Pt3Au2 (P-3m1)
functional: PET-MAD-S 1.6 (machine-learned potential)
energy of formation: 0.04 eV per atom